With RPBE, we obtain for K6Bi2O in C2/c (remark: −0.82 eV on another face) a hydrogen adsorption energy calculated with the RPBE functional of 0.16 eV.

Calculations on NaBaScMoO6(100) surface in F-43m with DFT (r2SCAN) yield an ionization potential (IP) of 4.63 eV.